InGaZnO$_{4}$ in the amorphous state, O atom (bonded to 2 In and 1 Ga; 2.94 Å from the defect) at an O vacancy holding one H (charge -1; as H on metal; the missing O was bonded to 2 In and 1 Ga; nearest metals Ga at 2.1 Å, Ga at 2.3 Å, In at 2.6 Å, In at 2.8 Å and In at 3.5 Å) by LAK on r2SCAN geometries (remark: such values missed their lab check; a learned potential made the glass; it may ionize in a larger cell; metals trap two of the electrons, and in HSE06 such forms are almost never as stable as charge +1) => C_Q (e²qQ/h) of ¹⁷O 4.54 MHz